{"formula": "Br3Cl2GeIK2", "sg": "Cm", "xc": "DFT (PBEsol)", "mean distance between the potassium site and the 12 closest atoms [Å]": 3.675}